Simulation summary

crystal & system & theory & remark & adsorption energy (negative if bound) [eV] \\
\hline
Hf(NEtMe)4 adsorbed on bare Pt(111) & coverage 0.60 per nm², intact & vdW-DF2 & the same calculation in r2SCAN+rVV10 missed its lab check & -2.44 \\